DFT results

Zn segregated to the Σ3 (111)[1-10] symmetric tilt GB in body-centred cubic Mo, GB solute coverage = 1.45 atoms nm⁻²
functional: PBEsol
remark: the same calculation in r2SCAN missed its lab check
segregation energy from its most stable site in bulk Mo (negative if bound) (most stable site): -0.51 eV